Calculated properties

| Compound | Space group | Case | Functional | Calculated bandgap [eV] | expt. |
|---|---|---|---|---|---|
| MnNi5 | #189 | ε_biax = -2.25% in the (0001) plane, all other strains zero | HSE06 | 0.00 | - |
| ilmenite-type ZnTiO3 | R-3 | +1% uniaxial strain along [0001] | DD-RSH-CAM | 5.98 | unstrained ZnTiO3 (R-3): band gap 3.06 eV |
| WFe2Pt | I-4m2 | - | PBEsol+DMFT | 0.00 | - |
| AlBa2BrO3 | #129 | - | DD-RSH-CAM | 5.92 | - |